DFT results

β-silicon carbide, native Si interstitial, 3C polytype, charge +3, Td symmetry, atom: the defect's Si, with 4 C and 6 Si as neighbours
functional: DFT-r2SCAN
remark: a nearby empty level may soften the modes too much
single-atom (Einstein) wavenumber (stiffest axis, with all other atoms held): 552 cm-1
single-atom (Einstein) wavenumber (middle axis, with all other atoms held): 535 cm-1
single-atom (Einstein) wavenumber (softest axis, with all other atoms held): 498 cm-1

AlAs (F-43m) at 6.25% C occupancy of the Al site (1.4×10²¹ C atoms per cm³), neutral dopants on a regular lattice, r2SCAN cell of the dopant-free crystal, SOC off
functional: TASK on r²SCAN geometries
remark: not checked against measurements
band velocity relative to the undoped band's (corrected for the array's band folding, conduction band, at the level that one electron per dopant would reach): 0.91
spectral weight kept by the unfolded band (conduction band, at the level that one electron per dopant would reach): 61 %
share of the band on C (conduction band, at the level that one electron per dopant would reach): 21 %
share of the band on the replaced atom before doping (conduction band, at the level that one electron per dopant would reach): 3.8 %

diffusion of Hf along the (11-22)[1-100] symmetric tilt GB in hcp Ru
functional: DFT-PBEsol
remark: the same calculation in r2SCAN missed its lab check
activation energy including any defect formation (along [1-100]): 4.48 eV
activation energy including any defect formation (along [11-2-3]): 3.89 eV
activation energy in the easiest direction minus the bulk's: -1.23 eV
activation energy in the easiest direction minus the bulk's, plus the segregation energy: -1.80 eV

H_i beneath the ferromagnetic Co(0001) surface, 5 H adatoms per cell (10.5 nm⁻²), the most weakly bound one moved to its preferred subsurface site no deeper than 2.15 Å while the rest remain adsorbed
functional: rev-vdW-DF2
vibrational frequency of H in the fixed host (lowest of three modes): 880 cm⁻¹
vibrational frequency of H in the fixed host (middle of three modes): 1033 cm⁻¹
vibrational frequency of H in the fixed host (highest of three modes): 1081 cm⁻¹

O-site N dopant in a-InGaZnO4, mean over 3 sites with 1 In + 2 Ga + 1 Zn around the replaced O
functional: DFT-HSE06
remark: a learned potential made the glass; not checked against measurements, and a related check on crystals missed; a single hole may be bound too weakly
effective correlation energy U: -0.50 eV

slab of Al0.25Ga0.75N with Si3N4-covered polar faces, Ga atom (bonded to 3 N at 1.88 to 1.89 Å; 0.0 Å from the defect's centre; 1.1 Å into the Al0.25Ga0.75N from the interface at the metal face (0001) of Al0.25Ga0.75N) at a Ga dangling bond (backed by three N) (charge +1; 1.1 Å into the Al0.25Ga0.75N from the interface at the metal face (0001) of Al0.25Ga0.75N) in a stack
functional: PBEsol ΔSCF on HSE06 geometries
remark: atoms' shifts narrowly missed their lab check; one small model of the interface
core-level Ga 2p binding-energy shift (relative to the mean line inside the Al0.25Ga0.75N without the defect): 1.18 eV
initial-state part of the Ga 2p shift (relative to the mean line inside the Al0.25Ga0.75N without the defect): 1.19 eV
final-state (screening) part of the Ga 2p shift (relative to the mean line inside the Al0.25Ga0.75N without the defect): -0.01 eV

orthorhombic (Pca2_1) ZrO2(001) ferroelectric capacitor with Ti-terminated TiN(111) electrodes at zero bias, 8 cation planes thick, rock-salt TiN strained to fit the film, abrupt single-domain model, polarization counted from cubic fluorite, with 1/2 N added for each outermost cation at its top interface, polarized away from the top interface
functional: LDA on r²SCAN+rVV10 geometries
remark: not checked against measurements; a band edge is near the Fermi level in r2SCAN+rVV10, so carriers may spill into the film; electrons in the film probably pin an interface's barrier; a band edge is near the Fermi level in r2SCAN+rVV10, so carriers may spill into the film in the reference capacitor; electrons in the film probably pin an interface's barrier in the reference capacitor
shift of the top interface's electron barrier from the stoichiometric interface's: 0.10 eV

wurtzite GaN (P63mc), Mn on Ga's site next to O on N's site, charge 0, spin 5/2, about Cs symmetry, nucleus: Ga with 4 N at 1.91 to 1.97 Å, 3.19 Å from the atom with the most spin, mean of 2 alike
functional: r²SCAN on HSE06 geometries
remark: the isotropic part lacks core polarization; in a test radical the isotropic part was over 25% off the all-electron value
isotropic ⁶⁹Ga hyperfine coupling a: 11.4 MHz
axial ⁶⁹Ga hyperfine coupling b (A∥ = a + 2b): 0.68 MHz

pristine W(110), S atom (bonded to 2 H, and to 2 W of the surface) of intact adsorbed H2S, adsorbate coverage of 0.88 per nm²
functional: r²SCAN ΔSCF on r²SCAN+rVV10 geometries
remark: not checked against measurements; at best metastable, as a reacted form is lower
core-level S 2p3/2 binding-energy shift (relative to S bonded to 2 H in gaseous H2S, after adding the adsorbate-free surface's work function): -0.97 eV
initial-state part of the S 2p3/2 shift (relative to S bonded to 2 H in gaseous H2S, after adding the adsorbate-free surface's work function): 2.87 eV
final-state (screening) part of the S 2p3/2 shift (relative to S bonded to 2 H in gaseous H2S, after adding the adsorbate-free surface's work function): -3.84 eV

amorphous indium gallium zinc oxide with an atomic ratio of In:Ga:Zn = 2:1:3, O atom (of a hydroxyl; neighbours Zn at 1.95 Å (which has 4 O), Zn at 2.03 Å (5 O), In at 2.40 Å (5 O); H at 0.970 Å; 0.97 Å from the defect) at interstitial H (charge -1; as a hydroxyl; nearest metals Zn at 2.5 Å, Zn at 2.5 Å, In at 2.7 Å, Ga at 2.7 Å and Zn at 3.2 Å)
functional: LAK ΔSCF on r²SCAN geometries
remark: a learned potential made the glass; it may ionize in a larger cell; metals trap two of the electrons, and in HSE06 such forms are almost never as stable as charge +1; without the cell's charged background, about 0.2 eV higher per unit of positive charge
core-level O 1s binding-energy shift (relative to its element's mean in the defect-free film): 2.04 eV

In2O3 (cubic, Ia-3) with 4.17% I occupancy of the O sublattice (1.9×10²¹ cm⁻³), neutral dopants on a regular lattice, r2SCAN cell of the dopant-free crystal, SOC off
functional: DFT-r2SCAN
remark: not checked against measurements
shift of the valence band edge on doping (aligned at the host's cores): -0.087 eV
spectral weight kept by the valence band edge: 83 %
share of the valence band edge on I: 1.8 %
shift of the conduction band edge on doping (aligned at the host's cores): 0.042 eV
spectral weight kept by the conduction band edge: 90 %
share of the conduction band edge on I: 2.6 %

pristine (-111) facet of m-HfO2, surface O atom (bonded to 2 Hf, and to Nb of the adsorbate; 0.2 Å above the adsorbate-free surface's top heavy atom) beside reacted NbCl5 (split into Cl4Nb (on Hf and O) and Cl (on Hf)), adsorbate coverage of 0.76 per nm²
functional: r²SCAN+rVV10
remark: other products may be lower
shortest bond length O-Hf: 2.16 Å
longest bond length O-Hf: 2.58 Å
bond length O-Nb (to the adsorbate): 1.82 Å